Simulation summary

## an As vacancy near the interface of pseudomorphic In0.5Ga0.5As on InP(001), 0.8 Å into the In0.5Ga0.5As from interface 1, at a site bonded to 1 Ga + 3 In
DFT-HSE06 results
remark: one site in one model; one charge is only metastable; this method missed its lab check; includes rebonding
E$_T$,vert(0→-1) − E$_V$(In$_{0.5}$Ga$_{0.5}$As): 1.11 eV
lattice relaxation energy following the vertical 0 → -1 transition: 0.55 eV
E$_T$,vert(-1→0) − E$_V$(In$_{0.5}$Ga$_{0.5}$As): 0.07 eV
lattice relaxation energy following the vertical -1 → 0 transition: 0.50 eV
ΔQ = (Σ m$_i$ ΔR_i²)^½ between charge states 0 and -1: 12.3 amu^½ Å